Simulation summary

* V2MnRu3 (P4/mmm): GGA-PBEsol (remark: not the ground state) mean atomic volume 13.1 Å^3/atom